Calculations on B<sub>2</sub>NP (space group #187) with rev-vdW-DF2 yield a lattice constant a of 2.921 Å, a lattice constant c of 6.595 Å, a density of 2.269 g/cm³ and a mean distance to the nearest neighbour of 1.687 Å.
With GW (G₀W₀@PBE), we obtain for GaIn<sub>3</sub>Se<sub>3</sub>S (space group #156) a calculated band gap of 1.07 eV.